Within r2SCAN, cubic calcium manganese phosphide CaMn4P12 (#204) is found to have a shortest P–P distance of 2.28 Å, a closest Mn–P contact distance of 2.32 Å and a closest Ca–P contact distance of 3.05 Å.